First-principles data

Within r²SCAN+rVV10, Ca(OH)2 on MoSi2N4 is found to have a binding energy per unit area of 14.2 meV Å⁻², a vertical distance between the layers of 2.30 Å and an interfacial dipole shift of 0.0125 eV.
a MgCl2/Bi2Te2S heterobilayer was studied in r²SCAN+rVV10, where its binding energy per unit area equals 10.0 meV Å⁻², its vertical distance between the layers equals 3.59 Å and its interfacial dipole shift equals -0.104 eV.
Within r²SCAN+rVV10, a MgAl2Se4/HfSSe heterobilayer (remark: unreliable, as it has next to no gap) is found to have a binding energy per unit area of 12.6 meV Å⁻², a vertical distance between the layers of 3.55 Å and an interfacial dipole shift of -0.0955 eV.
a CH/Mo0.5W0.5S2 heterobilayer was studied in r²SCAN+rVV10, where its binding energy per unit area equals 15.6 meV Å⁻², its vertical distance between the layers equals 2.77 Å and its interfacial dipole shift equals -0.0820 eV.
Within r²SCAN+rVV10, an InSe/MoTeS heterobilayer is found to have a binding energy per unit area of 14.7 meV Å⁻², a vertical distance between the layers of 3.35 Å and an interfacial dipole shift of -0.0572 eV.
a Mo0.25W0.75Te2/WSSe heterobilayer was studied in r²SCAN+rVV10, where its binding energy per unit area equals 17.6 meV Å⁻², its vertical distance between the layers equals 3.75 Å and its interfacial dipole shift equals -0.0193 eV.
a WTeSe/WSTe heterobilayer was studied in r²SCAN+rVV10, where its binding energy per unit area equals 18.1 meV Å⁻², its vertical distance between the layers equals 3.73 Å and its interfacial dipole shift equals 0.100 eV.
a CaI2/PbI2 heterobilayer was studied in r²SCAN+rVV10, where its binding energy per unit area equals 7.61 meV Å⁻², its vertical distance between the layers equals 3.81 Å and its interfacial dipole shift equals -0.0126 eV.
an InSe/WSe2 heterobilayer was studied in r²SCAN+rVV10, where its binding energy per unit area equals 14.3 meV Å⁻², its vertical distance between the layers equals 3.53 Å and its interfacial dipole shift equals 0.0432 eV.
CaI2 on BiTeBr was studied in r²SCAN+rVV10, where its binding energy per unit area equals 8.08 meV Å⁻², its vertical distance between the layers equals 3.65 Å and its interfacial dipole shift equals -0.0357 eV.
Within r²SCAN+rVV10, a WTeS/HfS2 heterobilayer is found to have a binding energy per unit area of 15.7 meV Å⁻², a vertical distance between the layers of 3.34 Å and an interfacial dipole shift of -0.0185 eV.
Within r²SCAN+rVV10, a LaOCl/BiOI heterobilayer is found to have a binding energy per unit area of 10.5 meV Å⁻², a vertical distance between the layers of 3.53 Å and an interfacial dipole shift of -0.00569 eV.
Within r²SCAN+rVV10, a ZrSe2/Mo0.75W0.25S2 heterobilayer is found to have a binding energy per unit area of 15.6 meV Å⁻², a vertical distance between the layers of 3.41 Å and an interfacial dipole shift of 0.0289 eV.
a GeS/SnS heterobilayer was studied in r²SCAN+rVV10, where its binding energy per unit area equals 20.4 meV Å⁻², its vertical distance between the layers equals 3.18 Å and its interfacial dipole shift equals 0.0712 eV.
AlOCl on SnS was studied in r²SCAN+rVV10, where its binding energy per unit area equals 11.5 meV Å⁻², its vertical distance between the layers equals 3.53 Å and its interfacial dipole shift equals -0.160 eV.
Within r²SCAN+rVV10, a MgBr2/ZrSe2 heterobilayer is found to have a binding energy per unit area of 10.7 meV Å⁻², a vertical distance between the layers of 3.57 Å and an interfacial dipole shift of -0.0901 eV.
Within r²SCAN+rVV10, a WSeTe/InSe heterobilayer is found to have a binding energy per unit area of 14.3 meV Å⁻², a vertical distance between the layers of 3.72 Å and an interfacial dipole shift of -0.100 eV.
a GaSe/BiOBr heterobilayer was studied in r²SCAN+rVV10, where its binding energy per unit area equals 11.5 meV Å⁻² and its vertical distance between the layers equals 3.54 Å.
Within r²SCAN+rVV10, a MoTe2/Mo0.75W0.25S2 heterobilayer is found to have a binding energy per unit area of 17.5 meV Å⁻², a vertical distance between the layers of 3.64 Å and an interfacial dipole shift of -0.105 eV.
a Mg(OH)2/MoSe2 heterobilayer was studied in r²SCAN+rVV10, where its binding energy per unit area equals 14.7 meV Å⁻², its vertical distance between the layers equals 2.44 Å and its interfacial dipole shift equals -0.203 eV.
TeO2 on In2Se3-oct was studied in r²SCAN+rVV10, where its binding energy per unit area equals 13.5 meV Å⁻², its vertical distance between the layers equals 3.15 Å and its interfacial dipole shift equals -0.0461 eV.
a Mo0.5W0.5S2/MoTe2 heterobilayer was studied in r²SCAN+rVV10, where its binding energy per unit area equals 17.5 meV Å⁻², its vertical distance between the layers equals 3.65 Å and its interfacial dipole shift equals 0.0906 eV.
Within r²SCAN+rVV10, a PbO/In2Se3-down heterobilayer is found to have a binding energy per unit area of 10.5 meV Å⁻², a vertical distance between the layers of 3.68 Å and an interfacial dipole shift of -0.148 eV.
Within r²SCAN+rVV10, a MoTe2/WSi2N4 heterobilayer is found to have a binding energy per unit area of 18.9 meV Å⁻², a vertical distance between the layers of 3.62 Å and an interfacial dipole shift of 0.151 eV.